DFT results

compound & space group & case & functional & remark & result & experiment \\
\hline
In2Ga2AlAs2Sb3 & Cm & - & DFT (r2SCAN) & - & average distance between Ga and its 4 nearest neighbours 2.593 Å; average distance between In and its 4 nearest neighbours 2.745 Å & - \\
IrCuPt$_{4}$ & I422 & - & hybrid DFT (HSE06) & - & computed band gap 0.00 eV & - \\
AuGaSe$_{2}$ & I$\bar{4}$2d & - & r²SCAN+D3(BJ) & - & formation energy from the elements -0.37 eV per atom & - \\
WC-type MoP & - & [11$\bar{2}$0]–[1$\bar{1}$00] shear strain: +0.75% & DFT-PBEsol & - & resistivity ρ at 300 K 10.2 micro-ohm cm & - \\
CdGa$_{4}$P$_{4}$Se & R3m & - & PET-OMAD-S (machine-learned potential) & - & elastic stiffness c44 33.38 GPa; VRH Poisson's ratio 0.273; polycrystalline longitudinal sound velocity 5.177 km s⁻¹; S-wave velocity of the polycrystalline material 2.895 km s⁻¹; θ$_{D}$ from the mean sound velocity 345.3 K & - \\
NaLi$_{2}$Se$_{2}$S$_{7}$ & Imm2 & - & PBEsol+D3(BJ) & doubtful: it includes the strain energy of another functional's geometry & formation energy from the elements -0.53 eV per atom & - \\
Pt$_{5}$SnSb & P4/mmm & - & PET-OMat-S (machine-learned potential) & - & average volume per atom 18.0 A^3/atom & - \\
YInGa$_{2}$N$_{4}$ & I$\bar{4}$ & biaxially strained by -3.6% in the (001) plane & DFT-PBEsol & without LO-TO splitting & ω$_{max}$(Γ) 644 1/cm & - \\
chalcopyrite CuAlTe$_{2}$ & - & - & HISS & - & computed band gap 2.60 eV & band gap 2.06 eV (approximate) \\
NiAs-type TiS & - & (10$\bar{1}$0) biaxial strain, ε$_{∥}$ = -2.4%, ε$_{⊥}$ = 0 & DFT-PBEsol & without LO-TO splitting & ω$_{max}$(Γ) 397 1/cm & - \\
Ca$_{2}$ZnAl$_{3}$ & R$\bar{3}$m & - & DFT (LDA) & - & formation energy from the elements -0.37 eV per atom & - \\
TaNbCo$_{3}$Ag & R3m & - & hybrid DFT (HSE06) & - & computed band gap 0.00 eV & - \\
ZnSc$_{2}$O & R3m & - & DFT (r2SCAN) & without LO-TO splitting & ω$_{max}$(Γ) 415 1/cm & - \\
Sn$_{3}$Ge$_{3}$Se$_{2}$Te$_{4}$ & Cm & at p = 6 GPa & r²SCAN+rVV10 & - & cell length a 21.38 Å; lattice constant b 4.121 Å; unit-cell parameter c 7.220 Å; crystal density 6.870 g cm⁻³; nearest-neighbor distance averaged over all atoms 2.824 Å; minimum first-shell coordination distance d$_{min}$ of Ge 2.801 Å & - \\
K$_{2}$PtS$_{2}$ & Cmc2$_{1}$ & - & r²SCAN+D3(BJ)-ATM & - & static relative permittivity 7.9 & - \\
Li$_{3}$ClI$_{2}$ & Imm2 & biaxially strained by -1.5% in the (001) plane & DFT-PBEsol & - & min. optical phonon freq. at Γ (imag. as negative) 39.12 1/cm; average electronic part of the relative permittivity 3.149; long-wavelength refractive index n$_{∞}$ averaged over polarisation directions 1.775 & - \\